Calculated properties

[r²SCAN+rVV10] RbDyS2 (space group R-3m), at 600 K: κL along a in a single 100 nm grain = 2.1 W/(m K), κL ∥ b (within one 100 nm grain) = 2.1 W/(m K), c-axis lattice thermal conductivity of a single 100 nm grain = 1.1 W/(m K)
[DFT (r2SCAN)] orthorhombic CV2, for T = 600 K: phonon frequency at which cumulative κ_lat reaches 50% of the total = 149 1/cm, phonon frequency at which cumulative κ_lat reaches 90% of the total = 253 1/cm
[HSE06 + spin-orbit coupling] AgPtF5 (space group C2/c), holes (remark: The holes are so heavy that they may hop rather than move in bands, which the calculation assumes): Seebeck coefficient (1e+18 cm⁻³ doping, 300 K) = 744 μV/K, Seebeck coefficient (1e+19 cm⁻³ doping, 300 K) = 546 μV/K, Seebeck coefficient (1e+20 cm⁻³ doping, 300 K) = 348 μV/K, Seebeck coefficient (1e+21 cm⁻³ doping, 300 K) = 151 μV/K
[r²SCAN+rVV10] BiRbS2 (space group R-3m), for T = 300 K: median mean free path of heat carriers = 9.5 nm, median group velocity of heat-carrying phonons = 1.7 km/s, median lifetime of heat-carrying phonons = 6.2 ps